Simulation summary

Calculations on orthorhombic Cd2PdLa (space group Cmcm) with the RPA on formation and cohesion (on PBEsol's orbitals) yield a formation energy by the RPA of -0.59 eV per atom.
With r2SCAN+rVV10, we obtain for trigonal Li2SiTeO6 (space group P-31c) a formation energy of -2.1 eV per atom.
Calculations on monoclinic Sr2Si (space group P21/c) with r2SCAN yield a net magnetic moment of 0.0 μB per atom.
With r2SCAN, we obtain for rhombohedral AlCo3S8 (space group R-3) a net magnetic moment of 0.3 μB per atom.
Calculations on cubic InCl (space group P213) with r2SCAN+rVV10 yield a net magnetic moment of 0.0 μB per atom.
With r2SCAN, we obtain for smithsonite (ZnCO3) (space group R-3c) a density of 4.46 g/cm³, an energy above competing phases of -101 meV/atom and a cohesive energy of 5.10 eV/atom. Experimentally, ZnCO3 (R-3c) has a density of 4.43 g/cm³ (calcite type).
Calculations on rhombohedral Sr2NCl (space group R-3m) with HSE06 yield a calculated least direct gap of 2.88 eV.
With r2SCAN+rVV10, we obtain for diaboleite (Pb2CuO4H4Cl2) a calculated least direct gap of 1.58 eV.
Calculations on orthorhombic CdCaK2As2 (space group Ibam) with HSEsol yield a formation energy of -0.7 eV per atom.
With r2SCAN+rVV10, we obtain for Ga3Te3I2Br (space group P31m) a formation energy of -0.5 eV per atom.
Calculations on Cu3Ge4TcO12 (space group R-3) with r2SCAN yield a net magnetic moment of 0.0 μB per atom.
Calculations on hexagonal Ba6AsN3 (space group P63/m) with HSE06 yield a calculated band gap of 0.5 eV.
Calculations on rhombohedral PrK3S3 (space group R3c) (gap: HSE06, wavelength: 589, thickness: 500) with an independent-particle absorption spectrum (PBE, shifted to HSE06's gap) yield a Abbe number of 12.4.
With PBE linear response, Monte Carlo, we obtain for monoclinic ReLi2O3 (space group C2/m) (transition: Néel) a Néel temperature by linear response of 271 K.
With r2SCAN+D4, we obtain for ZrNbI4Br (space group P-1) a volume of 33 Å³ per atom.
With r2SCAN+rVV10, we obtain for CsRbSc2Br6 (space group P-6m2) a net magnetic moment of 0.0 μB per atom.
With r2SCAN+U, we obtain for tetragonal NiBaO2 (space group I-42d) a largest altermagnetic splitting of 0.20 eV, a mean altermagnetic splitting of 0.052 eV and a lead of the best altermagnetic order over the best other of 0.5 meV per magnetic atom.
With r2SCAN, we obtain for monoclinic Pd7Gd3P4 (space group C2/m) a density of 9.43 g/cm³, an energy above competing phases of 7 meV/atom, a cohesive energy of 4.92 eV/atom and a states at Fermi level of 0.56 per eV per atom.
Calculations on hexagonal SnPdSc (space group P-62c) with PBE yield a density of 7.56 g/cm³, an energy above competing phases of -62 meV/atom, a cohesive energy of 4.51 eV/atom and a states at Fermi level of 0.36 per eV per atom.
With r2SCAN, we obtain for ThNbN2 (space group Pnma) a net magnetic moment of 0.0 μB per atom.
Calculations on tetragonal Fr2GeRnF6 (space group I4/mmm) (compare: mixture) with LDA against the same mixture yield an energy in LDA above the mixture of its competing phases of 33 meV per atom.
Calculations on Ni6Ge2P (space group P-62m) with r2SCAN yield a density of 8.50 g/cm³, an energy above competing phases of -18 meV/atom, a cohesive energy of 4.72 eV/atom and a states at Fermi level of 0.21 per eV per atom.
Calculations on hexagonal CuCsTe (space group P63/mmc) with r2SCAN yield a density of 5.33 g/cm³ and a cohesive energy of 2.98 eV/atom.
With HSE06, we obtain for triclinic CsC2N3 (space group P1) a calculated band gap of 3.9 eV.